Computed values

| Formula | Symmetry | System | Theory | Result |
|---|---|---|---|---|
| rhombohedral Mg2Pd3Sn2 | R3m, no. 160 | substitutional Cd impurity at the Pd site (CdPd) (site 2 of 3), on 1 of 12 sublattice sites | SG4 | density of electronic states g(E) within roughly 0.4 eV on either side of the Fermi level 0.379 states/eV per atom |
| tetragonal In4Ga3N7 | I-4m2, no. 119 | - | DFT (PBEsol) | VRH shear modulus G 69.14 GPa; isotropic Young's modulus in the Voigt–Reuss–Hill (VRH) scheme 180.5 GPa; elastic stiffness coefficient c11 270.6 GPa; elastic stiffness coefficient c12 62.67 GPa; elastic stiffness coefficient c13 128.5 GPa |
| TlHBr2 | - | (100) thin film, approximately 7 Å thick, indexed in the ordered unit cell, with I on the outermost Br sites | WC | ionization potential 5.79 eV |
| cubic TaFe4In | F-43m, no. 216 | neutral In vacancy (VIn), supercell size: 24 atoms | MS-B86bl | density of electronic states g(E) within roughly 0.4 eV on either side of the Fermi level 0.751 states/eV per atom; spin polarisation in the vicinity of the Fermi level -6.07 %; total spin magnetic moment of the cell 27.52 μ_B; max. atomic spin moment ms 2.165 μ_B |